DFT results

lead caproate (C12H22O4Pb) in P-1, no. 2 by r²SCAN+rVV10 -> hull distance 56 meV atom⁻¹, crystal binding energy relative to isolated atoms 4.45 eV atom⁻¹, D_calc 2.19 g/cm^3, SOC-corrected formation energy -0.382 eV atom⁻¹